Simulation summary

When BaPbHgO2Br2 (Cm) is calculated with TPSS (remark: doubtful), the harmonic average of the effective mass of holes over crystal directions is 2.334 m₀.
When GaNF (C2/m) is calculated with TASK (remark: doubtful), the harmonic average of the effective mass of holes over crystal directions is 2.768 m₀.
When C26H18Se2 (P-1) is calculated with r2SCAN+D3(BJ) (remark: doubtful), the harmonic average of the effective mass of holes over crystal directions is 3.911 m₀.
We ran r2SCAN+rVV10 on Pt4P2O9 (Pnma) and found that its harmonic average of the effective mass of holes over crystal directions is 1.614 m₀.